DFT results

N_O in amorphous Ga-Zn oxide (Ga:Zn = 5:1), at an O site originally bonded to Ga at 1.84 Å, Ga at 1.92 Å, Ga at 1.96 Å by DFT-r2SCAN (remark: a learned potential made the glass; not checked against measurements, and a related check on crystals missed; a single hole may be bound too weakly; one site in one model) → effective correlation energy U_eff 0.79 eV
N_O defect in a-In-Ga-Zn-O with a cation ratio of In:Ga:Zn = 5:1:6, at an O site originally bonded to Zn at 1.97 Å, In at 2.05 Å, In at 2.12 Å, Zn at 2.33 Å by DFT-HSE06 (remark: a learned potential made the glass; not checked against measurements, and a related check on crystals missed; a single hole may be bound too weakly; one site in one model) → effective correlation energy U_eff -0.08 eV
near-interfacial H_i defect in an a-Al2O3/a-InGaZn4O7 stack, 4.5 Å into the amorphous Al2O3 from interface 1, bonded to 1 O at charge +1, bonded to 2 Al at charge -1 by TASK (remark: one site in one model; the same calculation in HSE06 missed its lab check) → Hubbard U of the defect level, U_eff, with q = 0 as the middle charge state -4.10 eV
C dangling bond (backed by three Si) near the interface of nitrided SiO2 on 4H-SiC(11-20), 0.8 Å into the 4H-SiC from interface 1 by DFT-HSE06 (remark: one site in one model; this method failed its lab check) → Hubbard U of the defect level, U_eff, with q = 0 as the middle charge state 2.01 eV
N_O defect in a-In-Ga-Zn-O with a cation ratio of In:Ga:Zn = 2:1:1, at an O site originally bonded to Ga at 1.86 Å, Ga at 1.88 Å, Zn at 2.10 Å, In at 2.14 Å by HSE06 (relaxed in HSE06) (remark: a learned potential made the glass; not checked against measurements, and a related check on crystals missed; one site in one model) → effective correlation energy U_eff -0.95 eV
near-interface O vacancy in SiO2/Si(111), 1.0 Å into the amorphous SiO2 from interface 2, at a site bonded to 2 Si by DFT-HSE06 (remark: one site in one model; not converged with the cell's size; this method missed its lab check) → Hubbard U of the defect level, U_eff, with q = +1 as the middle charge state -2.08 eV
N_O defect in a-In-Ga-Zn-O with a cation ratio of In:Ga:Zn = 10:1:1, at an O site originally bonded to Ga at 1.86 Å, In at 2.18 Å, In at 2.24 Å, In at 2.28 Å by DFT-HSE06 (remark: a learned potential made the glass; not checked against measurements, and a related check on crystals missed; a single hole may be bound too weakly; one site in one model) → effective correlation energy U_eff -0.69 eV
N_O in a-InGaZnO4, at an O site originally bonded to Ga at 1.85 Å, Zn at 2.05 Å, In at 2.16 Å, In at 2.55 Å by DD-PBE0 (remark: a learned potential made the glass; not checked against measurements, and a related check on crystals missed; a single hole may be bound too weakly; one site in one model) → effective correlation energy U_eff 0.10 eV
near-interfacial H_i defect in an a-HfO2/a-InGa3Zn2O8 stack, 6.0 Å into the amorphous HfO2 from interface 2, bonded to 1 O at charge +1, bonded to 2 Hf at charge -1 by HISS (remark: one site in one model; not converged with the cell's size; the same calculation in HSE06 missed its lab check) → Hubbard U of the defect level, U_eff, with q = 0 as the middle charge state -4.13 eV
O interstitial in an amorphous In-Zn mixed oxide (In:Zn = 1:1 by moles of metal), at a site where it rests at charge 0 as a peroxide ion, with O bonded to Zn at 2.01 Å, Zn at 2.09 Å, In at 2.22 Å, and O bonded to In at 2.15 Å, In at 2.46 Å by HSE06 (relaxed in HSE06) (remark: a learned potential made the glass; not checked against measurements, and a related check on crystals missed; one site in one model) → effective correlation energy U_eff -0.94 eV
O at an interstitial site in amorphous In-Ga-Zn oxide (In:Ga:Zn = 3:1:2 at. ratio), at a site where it rests at charge 0 as a peroxide ion, with O bonded to Zn at 2.02 Å, and O bonded to Zn at 1.93 Å, Ga at 1.98 Å, In at 2.39 Å by DD-PBE0 (remark: a learned potential made the glass; not checked against measurements, and a related check on crystals missed; a single hole may be bound too weakly; one site in one model) → effective correlation energy U_eff -0.44 eV
Si dangling bond (Si_2O≡Si•) near the interface of the HfO2/SiO2 stack with Si(001) (model 2), 0.6 Å into the Si from interface 4, the lower (001) face of Si against SiO2 by DFT-HSE06 (remark: one site in one model; this method failed its lab check) → Hubbard U of the defect level, U_eff, with q = 0 as the middle charge state 0.93 eV
H interstitial near the interface of coherent Si0.5Ge0.5 on Si(001), 1.4 Å into the Si from interface 1, bonded to 2 Si at charge +1, bonded to 1 Si at charge -1 by HISS (remark: one site in one model; the same calculation in HSE06 missed its lab check) → Hubbard U of the defect level, U_eff, with q = 0 as the middle charge state -0.47 eV
interstitial molecular O2 in amorphous In-Ga-Zn-O with In:Ga:Zn of 1:4:1, at a site beside a void where it rests at charge 0 as a triplet O2 molecule, with O bonded to no metal, and O bonded to no metal by DFT-r2SCAN (remark: a learned potential made the glass; not checked against measurements, and a related check on crystals missed; one site in one model) → effective correlation energy U_eff 0.41 eV
O interstitial in an amorphous Ga-Zn mixed oxide (Ga:Zn = 1:1 by moles of metal), at a site where it rests at charge 0 as a peroxide ion, with O bonded to Zn at 2.02 Å, Ga at 2.04 Å, Zn at 2.25 Å, and O bonded to Zn at 1.99 Å, Zn at 2.02 Å by DFT-HSE06 (remark: a learned potential made the glass; not checked against measurements, and a related check on crystals missed; a single hole may be bound too weakly; one site in one model) → effective correlation energy U_eff -0.81 eV
N_O in amorphous Ga-Zn oxide (Ga:Zn = 2:1), at an O site originally bonded to Ga at 1.84 Å, Ga at 1.86 Å, Ga at 1.89 Å by HISS (remark: a learned potential made the glass; not checked against measurements, and a related check on crystals missed; a single hole may be bound too weakly; one site in one model) → effective correlation energy U_eff 0.58 eV
V_Ga near the interface of pseudomorphic Al0.5Ga0.5N on GaN(0001), 6.0 Å into the Al0.5Ga0.5N from interface 2, the N face, (000-1), of GaN against Al0.5Ga0.5N, at a site bonded to 4 N by DFT-r2SCAN (remark: one site in one model; a nearby site is lower; a lower state of another sort isn't counted; the same calculation in HSE06 missed its lab check) → Hubbard U of the defect level, U_eff, with q = -2 as the middle charge state 0.34 eV
an O vacancy near the interface of amorphous Al2O3 on amorphous SiO2, 2.6 Å into the amorphous Al2O3 from interface 1, at a site bonded to 3 Al by DFT-HSE06 (remark: one site in one model; this method missed its lab check) → Hubbard U of the defect level, U_eff, with q = 0 as the middle charge state 2.10 eV
N_O defect in a-In-Ga-Zn-O with a cation ratio of In:Ga:Zn = 2:3:1, at an O site originally bonded to Ga at 1.94 Å, Ga at 2.06 Å, In at 2.23 Å, In at 2.37 Å by DFT-r2SCAN (remark: a learned potential made the glass; not checked against measurements, and a related check on crystals missed; a single hole may be bound too weakly; one site in one model) → effective correlation energy U_eff -0.89 eV
an interstitial O2 molecule in amorphous In-Ga-Zn oxide (In:Ga:Zn = 2:1:3), at a site beside a void where it rests at charge 0 as a triplet O2 molecule, with O bonded to In at 2.63 Å, and O bonded to no metal by DFT-r2SCAN (remark: a learned potential made the glass; not checked against measurements, and a related check on crystals missed; one site in one model) → effective correlation energy U_eff 0.09 eV
H interstitial at Si3N4/polar Al0.25Ga0.75N interfaces, 1.2 Å into the Al0.25Ga0.75N from interface 1, the metal face, (0001), of Al0.25Ga0.75N against Si3N4, bonded to 1 N at charge +1, bonded to 2 Al + 1 Ga at charge -1 by HISS (remark: one site in one model; the H stays a proton, with its electrons on the stack's own atoms; its depth differs with its charge; the same calculation in HSE06 missed its lab check) → Hubbard U of the defect level, U_eff, with q = 0 as the middle charge state -1.26 eV
interstitial O in amorphous In-Ga-Zn oxide (In:Ga:Zn = 3:2:1), at a site where it rests at charge 0 as a peroxide ion, with O bonded to In at 2.15 Å, Zn at 2.17 Å, In at 2.55 Å, and O bonded to Ga at 1.88 Å, Zn at 2.19 Å by HISS (remark: a learned potential made the glass; not checked against measurements, and a related check on crystals missed; a single hole may be bound too weakly; one site in one model) → effective correlation energy U_eff -0.66 eV
O-vacancy defect near the interface of an amorphous SiO2 film on amorphous InGaZnO4, 4.2 Å into the amorphous InGaZnO4 from interface 1, at a site bonded to 1 Ga + 2 In by DFT-r2SCAN (remark: one site in one model; a nearby site is lower; a lower state of another sort isn't counted; not converged with the cell's size; a lower structure may be missing; the same calculation in HSE06 missed its lab check) → Hubbard U of the defect level, U_eff, with q = +1 as the middle charge state -0.45 eV
N_O defect in a-In-Ga-Zn-O with a cation ratio of In:Ga:Zn = 4:1:1, at an O site originally bonded to In at 2.04 Å, In at 2.09 Å, In at 2.12 Å by DFT-HSE06 (remark: a learned potential made the glass; not checked against measurements, and a related check on crystals missed; a single hole may be bound too weakly; one site in one model) → effective correlation energy U_eff 0.47 eV